At the r2SCAN+rVV10 level, BaTiO3(010) (Amm2) deposited on Sc4C3(110) (I-43d) shows a minimum distance across the interface d_min of 1.92 Å.
According to HSE06 with spin–orbit coupling, AlAs/AlAs0.6875Sb0.3125 on AlAs(001) has an electron barrier from AlAs into AlAs0.6875Sb0.3125 of -0.0407 eV, a hole barrier from AlAs into AlAs0.6875Sb0.3125 of -0.629 eV, a theoretical energy gap of AlAs of 1.99 eV and a theoretical energy gap of AlAs0.6875Sb0.3125 of 1.32 eV.
At the r2SCAN+rVV10 with HSE06 band edges level, Ba3P14(010) (P2_1/c) on Ga2AsP(100) (P-4m2) [zincblende (110)] shows a hole barrier from Ba3P14 into Ga2AsP of -0.649 eV and an electron barrier from Ga2AsP into Ba3P14 of 0.0261 eV.
At the HSE06 with spin-orbit coupling where it matters, at 300 K level, Al2GaN3 (Cm) shows an n-type DOS effective mass m_d* at the HSE06 level of 0.28 m₀.
At the r2SCAN+rVV10 with HSE06 band edges level, I-42m Zr3GeO8(101) on Cmce BaSiN2(010) shows a hole barrier from Zr3GeO8 into BaSiN2 of -3.29 eV and an electron barrier from BaSiN2 into Zr3GeO8 of -1.71 eV.
At the r2SCAN+rVV10 level, WC(10-10) (P-6m2) deposited on PdF4(010) (Fdd2) (remark: this method failed a lab check: work of separation) shows a work of interfacial separation of 2.56 J/m².
At the r2SCAN+rVV10 level, CaPdF6(11-20) (R-3) deposited on Ba2ZrO4(001) (I4/mmm) shows a work of interfacial separation of 0.783 J/m², a minimum distance across the interface d_min of 2.49 Å and an interface dipole (ID) of 3.01 eV.
At the r2SCAN+rVV10 level, SrSn(010) (Cmcm) deposited on MoSe2(0001) (P6_3/mmc) shows a minimum distance across the interface d_min of 3.11 Å and an interface dipole (ID) of -2.38 eV.
According to r2SCAN+rVV10 with HSE06 band edges, SrFI on HgI2 has an electron barrier from HgI2 into SrFI of 2.12 eV.
At the HSE06 with r2SCAN's spin-orbit shift level, ZrSe2 on PtTe2 (remark: unreliable, as it has next to no gap) shows a theoretical energy gap of PtTe2 of 0.646 eV and a theoretical energy gap of ZrSe2 of 1.08 eV.
At the r2SCAN+rVV10 level, LaCd(110) (Pm-3m) deposited on WO3(001) (P4/nmm), lattice match 2 (remark: this method failed a lab check: work of separation) shows a work of interfacial separation of 2.69 J/m².
According to r2SCAN+rVV10 with HSE06 band edges, BaSe3(100) (P-42_1m) on InP(111)B (F-43m) has a hole barrier from BaSe3 into InP of -0.0986 eV and an electron barrier from InP into BaSe3 of 0.377 eV.
At the DFT (r2SCAN) level, A15 Nb3Te shows a work of adhesion to the (001) face of MgO calculated with the r²SCAN meta-GGA of 1.22 J/m² and a wetting ratio on MgO(001) (r2SCAN) of 0.37.
According to r2SCAN+rVV10, Fm-3m VN(100) on R-3m RbErS2(0001) (remark: this method failed a lab check: work of separation) has a work of interfacial separation of 0.295 J/m².
According to r2SCAN+rVV10 with HSE06 band edges, La2O2Te(101) (I4/mmm) on YPO4(100) (I4_1/amd) has a hole barrier from La2O2Te into YPO4 of 4.39 eV and an electron barrier from YPO4 into La2O2Te of -0.867 eV.
At the r2SCAN+rVV10 level, ZrGe(110) (Pnma) deposited on Bi2Al4O9(010) (Pbam) shows a minimum distance across the interface d_min of 1.85 Å and an interface dipole (ID) of -0.144 eV.
At the derived from HSE06 and from an estimate of the branch point (r2SCAN) level, β-Sr2SiO4 (P21/c) shows a shifted branch point energy E_BP above the conduction band edge of -2.826 eV.
According to DFT (r2SCAN), AlRh5Mg2B2 (P4/mbm) has a formation energy per atom of -0.76 eV per atom.
At the r2SCAN+rVV10 level, Y4C5(100) (Pbam) deposited on ZrPtGe(100) (Pnma) shows a minimum distance across the interface d_min of 2.26 Å and a ΔΦ (Y4C5 relative to ZrPtGe) of 0.286 eV.
According to r2SCAN+rVV10, Sn2Bi2Se5 (2L) has a normal stiffness of 32.7 GPa/nm, an interlayer shear force constant per unit area of 16.5 GPa/nm and a vertical distance between the layers' facing surface atoms of 2.76 Å.
At the DFT (r2SCAN) level, the (11-22) surface of Mn4FeGe3 (P-31m) shows a surface formation energy of 1.31 J/m².
According to r2SCAN+rVV10 with HSE06 band edges, KLaTe2(01-12) (R-3m) on Ge(100) (Fd-3m) has a hole barrier from KLaTe2 into Ge of -1.41 eV and an electron barrier from Ge into KLaTe2 of -0.117 eV.
According to DFT (r2SCAN), NbTa3Li4O12 (R3) has a cell volume per atom of 10.5 Å^3/atom.
According to r2SCAN+rVV10 with HSE06 band edges, ZrGeO4(001) (I4_1/a) on InSe(0001) (R3m) has a hole barrier from ZrGeO4 into InSe of -3.18 eV and an electron barrier from InSe into ZrGeO4 of 1.52 eV.
According to DFT (r2SCAN), a (001) slab of Ga7Y2 (C2/m) has a surface formation energy of 0.79 J/m².
At the r2SCAN+rVV10 level, P63/mmc Ti2GaC(0001) on P63/mmc Tb(0001) shows a work of interfacial separation of 3.21 J/m², a minimum distance across the interface d_min of 2.84 Å and a ΔΦ (Ti2GaC relative to Tb) of 1.36 eV.
According to DFT (r2SCAN), Sc6Sn2O (P-3m1) (remark: the crystal is unstable) has an exothermicity of the reaction with Mg(s) of 0.20 eV per Mg atom.
According to r2SCAN+rVV10 with HSE06 band edges, KAuO2(010) (Pmmm) on InP(110) (F-43m), lattice match 2 has a hole barrier from KAuO2 into InP of 0.295 eV and an electron barrier from InP into KAuO2 of 1.81 eV.
At the r2SCAN+rVV10 level, La2SiO5(100) (P2_1/c) deposited on AlF3(10-14) (R-3c), lattice match 2 shows a work of interfacial separation of 0.964 J/m², a minimum distance across the interface d_min of 1.80 Å and an interface dipole (ID) of -3.14 eV.
According to r2SCAN+rVV10, Sb2Te3(0001) (R-3m) deposited on CuGaS2(110) (I-42d) has a work of interfacial separation of 0.281 J/m², a minimum distance across the interface d_min of 2.79 Å and an interface dipole (ID) of -0.605 eV.
At the r2SCAN with HSE06 band edges level, the interface between Ca5Si3 and Si(100) shows a φ_Bn of 0.614 eV and a φ_Bp of 0.505 eV.
At the r2SCAN+rVV10 level, PdTe2(0001) (P-3m1) deposited on MgO(100) (Fm-3m) shows a minimum distance across the interface d_min of 3.22 Å and an interface dipole (ID) of 0.650 eV.